Calculated properties

Formula  Symmetry  System  Theory  Remark  Result  experiment
GeSi2  C2/m  neutral H interstitial, 36-atom cell  DFT-PBEsol  -  theoretical widest gap near the Fermi level 0.203 eV; theoretical gap between filled and empty levels 0.000 eV  -
AlBiInP  Pm, #6  germanium atom occupying a bismuth lattice site (GeBi) (next to 1 Al and 3 In), site fraction 1/8  DFT (r2SCAN)  -  lattice constant a 6.193 Å; lattice constant b 4.230 Å; lattice constant c 8.528 Å; mean distance from the doped site to its 4 nearest neighbours 2.573 Å; change in volume per atom -1.998 %  -
ordered W0.25Mo0.75  Cmmm, #65  -  DFT (LDA)  doubtful: it includes the strain energy of another functional's geometry  formation energy 0.0 eV per atom  -
GaInScZr3  P3m1, #156  -  DFT-PBE  -  formation energy -0.3 eV per atom  -
Ta3CN2  Amm2  (010) surface, 4.5 Å film  DFT-PBEsol  -  density of states within about 0.2 eV of the Fermi level 0.956 states/eV per atom  -
titania-II  Pbcn, #60  -  DFT-PBE  doubtful: it includes the strain energy of another functional's geometry  formation energy -3.0 eV per atom  TiO2 (rutile, P42/mnm): formation enthalpy -225 kcal/mol (298 K)
CaMg5Te6  Cm  -  DFT (LDA)  -  theoretical widest gap near the Fermi level 2.391 eV; theoretical gap between filled and empty levels 2.391 eV  -
NiRuSi2  P4/mmm, #123  (110) surface, 4.1 Å thick  DFT-PBE  -  work function 4.9 eV  -